Simulation summary

formula & method & remark & result \\
\hline
orthorhombic lanthanum yttrium oxide (001)/half-Heusler TmNiSb (110) heterojunction & r2SCAN+rVV10 with HSE06 band edges & 4f levels left out & VBO (LaYO$_{3}$ − TmNiSb) -2.93 eV; CBO (LaYO$_{3}$ − TmNiSb) 3.04 eV \\
orthorhombic ZrGeTe$_{4}$ (010)/tetragonal strontium molybdate (001) heterojunction & r2SCAN+rVV10 with HSE06 band edges & - & VBO (ZrGeTe$_{4}$ − SrMoO$_{4}$) 3.35 eV; CBO (ZrGeTe$_{4}$ − SrMoO$_{4}$) -1.19 eV \\
tetragonal PrSF (001)/cubic SrN$_{2}$O$_{6}$ (100) heterojunction & r2SCAN+rVV10 with HSE06 band edges & 4f levels left out & VBO (PrSF − SrN$_{2}$O$_{6}$) 2.49 eV; CBO (PrSF − SrN$_{2}$O$_{6}$) -1.21 eV \\
silica (110) [I$\bar{4}$2d]/titanium dioxide (101) [I4$_{1}$/amd] heterojunction & r2SCAN+rVV10 with HSE06 band edges & - & VBO (SiO$_{2}$ − TiO$_{2}$) -0.948 eV; CBO (SiO$_{2}$ − TiO$_{2}$) 3.29 eV \\
I-42d CdSnP2(110) on Pn-3m Cu2O(110) & r2SCAN+rVV10 with HSE06 band edges & - & VBO (CdSnP$_{2}$ − Cu$_{2}$O) 0.118 eV; CBO (CdSnP$_{2}$ − Cu$_{2}$O) -0.635 eV \\
Pnma BiCuS2(001) on P4mm BaTiO3(100) & r2SCAN+rVV10 with HSE06 band edges & - & VBO (BiCuS$_{2}$ − BaTiO$_{3}$) -0.0396 eV; CBO (BiCuS$_{2}$ − BaTiO$_{3}$) -2.12 eV \\
P63/mmc BN(0001) on P41212 TeO2(101) & r2SCAN+rVV10 with HSE06 band edges & - & VBO (BN − TeO$_{2}$) 0.321 eV; CBO (BN − TeO$_{2}$) 1.71 eV \\
cubic cadmium sulfide (110)/tin selenide (100) [Pnma] heterojunction & r2SCAN+rVV10 with HSE06 band edges & - & VBO (CdS − SnSe) -1.45 eV; CBO (CdS − SnSe) -0.319 eV \\
fluorite calcium fluoride (110)/tetragonal HgCdTe$_{2}$ (100) [zincblende (110)] heterojunction & r2SCAN+rVV10 with HSE06 band edges & - & VBO (CaF$_{2}$ − HgCdTe$_{2}$) -4.81 eV; CBO (CaF$_{2}$ − HgCdTe$_{2}$) 4.25 eV \\
tetragonal AlGaAs$_{2}$ (112) [zincblende (110)]/cubic rubidium sulfide (110) heterojunction & r2SCAN+rVV10 with HSE06 band edges & - & VBO (AlGaAs$_{2}$ − Rb$_{2}$S) 1.97 eV; CBO (AlGaAs$_{2}$ − Rb$_{2}$S) 0.763 eV \\
monoclinic bismuth scandate (010)/cubic barium zirconate (110) heterojunction & r2SCAN+rVV10 with HSE06 band edges & - & VBO (BiScO$_{3}$ − BaZrO$_{3}$) 0.541 eV; CBO (BiScO$_{3}$ − BaZrO$_{3}$) -0.553 eV \\
monoclinic strontium metaniobate (011)/trigonal zirconium disulfide (0001) heterojunction & r2SCAN+rVV10 with HSE06 band edges & - & VBO (SrNb$_{2}$O$_{6}$ − ZrS$_{2}$) 0.149 eV; CBO (SrNb$_{2}$O$_{6}$ − ZrS$_{2}$) 2.99 eV \\
orthorhombic barium zinc fluoride (010)/rhombohedral molybdenum disulfide (0001) heterojunction & r2SCAN+rVV10 with HSE06 band edges & - & VBO (BaZnF$_{4}$ − MoS$_{2}$) -3.54 eV; CBO (BaZnF$_{4}$ − MoS$_{2}$) 2.22 eV \\
wurtz-stannite Cu$_{2}$HgSiSe$_{4}$ (010)/trigonal SrMg$_{2}$As$_{2}$ (10$\bar{1}$1) heterojunction & r2SCAN+rVV10 with HSE06 band edges & - & VBO (Cu$_{2}$HgSiSe$_{4}$ − SrMg$_{2}$As$_{2}$) -0.705 eV; CBO (Cu$_{2}$HgSiSe$_{4}$ − SrMg$_{2}$As$_{2}$) -1.52 eV \\
zinc-blende zinc telluride (110)/tetragonal copper gallium sulfide (110) heterojunction & r2SCAN+rVV10 with HSE06 band edges & - & VBO (ZnTe − CuGaS$_{2}$) 0.168 eV; CBO (ZnTe − CuGaS$_{2}$) 0.0181 eV \\
orthorhombic InGaN$_{2}$ (110) [wurtzite (10-10)]/hexagonal tungsten diselenide (0001) heterojunction, lattice match 2 & r2SCAN+rVV10 with HSE06 band edges & - & VBO (InGaN$_{2}$ − WSe$_{2}$) -0.387 eV; CBO (InGaN$_{2}$ − WSe$_{2}$) -0.208 eV \\
tetragonal zinc tin arsenide (100)/tetragonal Bi$_{2}$OS$_{2}$ (001) heterojunction & r2SCAN+rVV10 with HSE06 band edges & - & VBO (ZnSnAs$_{2}$ − Bi$_{2}$OS$_{2}$) 1.18 eV; CBO (ZnSnAs$_{2}$ − Bi$_{2}$OS$_{2}$) 0.886 eV \\
P21/c La2Si2O7(011) on Fm-3m MgS(100) & r2SCAN+rVV10 with HSE06 band edges & - & VBO (La$_{2}$Si$_{2}$O$_{7}$ − MgS) -1.12 eV; CBO (La$_{2}$Si$_{2}$O$_{7}$ − MgS) 2.00 eV \\
F-43m CdSe(110) on Pm-3m K3AuO(110) & r2SCAN+rVV10 with HSE06 band edges & - & VBO (CdSe − K$_{3}$AuO) -1.37 eV; CBO (CdSe − K$_{3}$AuO) -1.38 eV \\
I4/mmm Bi2O2Se(103) on R-3m Bi2Te3(0001), fit 2 & r2SCAN+rVV10 with HSE06 band edges & - & VBO (Bi$_{2}$O$_{2}$Se − Bi$_{2}$Te$_{3}$) -0.0644 eV; CBO (Bi$_{2}$O$_{2}$Se − Bi$_{2}$Te$_{3}$) 0.622 eV \\
monoclinic lutetium niobate (110)/wurtz-stannite AgCd$_{2}$GaS$_{4}$ (100) heterojunction & r2SCAN+rVV10 with HSE06 band edges & - & VBO (LuNbO$_{4}$ − AgCd$_{2}$GaS$_{4}$) -1.74 eV; CBO (LuNbO$_{4}$ − AgCd$_{2}$GaS$_{4}$) 1.24 eV \\
cation-ordered rock-salt lithium orthoniobate (110)/cubic gallium arsenide (110) heterojunction & r2SCAN+rVV10 with HSE06 band edges & - & VBO (Li$_{3}$NbO$_{4}$ − GaAs) -3.33 eV; CBO (Li$_{3}$NbO$_{4}$ − GaAs) 0.852 eV \\
cubic indium phosphide (110)/rhombohedral barium hexafluorotitanate (01$\bar{1}$2) heterojunction & r2SCAN+rVV10 with HSE06 band edges & - & VBO (InP − BaTiF$_{6}$) 5.31 eV; CBO (InP − BaTiF$_{6}$) 0.0507 eV \\
rhombohedral nickel bromide (0001)/hexagonal tungsten diselenide (0001) heterojunction & r2SCAN+rVV10 with HSE06 band edges & - & VBO (NiBr$_{2}$ − WSe$_{2}$) -2.01 eV; CBO (NiBr$_{2}$ − WSe$_{2}$) -0.141 eV \\